Simulation summary

Crystal & Space group & System & Method & Remark & Result \\
\hline
CdZn$_{7}$O$_{8}$ & No. 156 & biaxially strained by -1% in the (11$\bar{2}$0) plane & SOGGA & doubtful: the gap is so narrow that the bands may be crossed or inverted & calculated E$_{g}$ 0.14 eV \\
V$_{2}$CrIr$_{9}$ & No. 123 & - & r²SCAN & doubtful: two programs disagree under PBEsol & net spin moment 0.15 Bohr magnetons per atom \\
Ge3SeS5 & R3 & - & r²SCAN+D3(BJ) & - & hole effective mass m$_{h}$* harmonically averaged over directions 0.483 m₀ \\
Pb$_{3}$HgS$_{3}$Se & No. 160 & - & HSE & - & calculated direct band gap 1.063 eV \\
Zr3HfSe2Te6 & P2/m & - & rev-vdW-DF2 & - & mean atomic volume 28.8 Å³ per atom \\
K$_{2}$MgCoH$_{6}$ & No. 164 & - & r²SCAN+rVV10 & - & N(E) within ~0.2 eV of E$_{F}$ 0.293 states/eV per atom \\
MoPd & Pm-3m & - & MS2 & doubtful: it includes the strain energy of another functional's geometry & ΔH$_{f}$ 0.48 eV atom⁻¹ \\
CsRbMgFeH$_{6}$ & No. 156 & - & r²SCAN & doubtful & average electron effective mass 1.08 m₀ \\
Sc$_{4}$RuCo$_{3}$ & No. 123 & - & HSE & doubtful & N(E) within ~0.2 eV of E$_{F}$ 0.177 states/eV per atom \\
HfSn$_{2}$Se$_{6}$ & No. 148 & biaxially strained by -2% in the (0001) plane & rev-vdW-DF2 & doubtful: the gap is so narrow that the bands may be crossed or inverted & calculated direct band gap 0.423 eV \\
Ba$_{2}$HgSe$_{2}$F$_{2}$ & No. 115 & - & GGA-PBEsol & - & average electron effective mass 0.27 m₀ \\
Sc$_{2}$Ge$_{2}$O$_{7}$ (scandium pyrogermanate) & No. 12 & at 9 gigapascals & HSE & - & average electron effective mass 0.53 m₀ \\
Li2Au2SeS & C2/m & +1% biaxial strain in the (010) plane, other dimensions held & HSE & - & calculated direct band gap 2.518 eV; E$_{strain}$ 0.632 meV atom⁻¹; average in-plane stress (tensile positive) 0.547 GPa \\
face-centered cubic metallic rhodium & - & ε = +2.4% along [111], all other strain components zero & HSE & - & N(E) within ~0.2 eV of E$_{F}$ 0.907 states/eV per atom; ⟨v$_{F}$⟩ 7.826 10⁵ m/s; E$_{strain}$ 12.51 meV atom⁻¹; σ (uniaxial, tension positive) 12.01 GPa \\
Al$_{2}$TeSe & No. 164 & - & PET-OMAD-S+D3(BJ) (machine-learned potential) & - & mean atomic volume 26.1 Å³ per atom \\
Sn$_{2}$Pb$_{2}$SSe$_{3}$ & No. 156 & at 3 gigapascals & GW (G0W0@HSE06) & - & calculated direct band gap 0.907 eV \\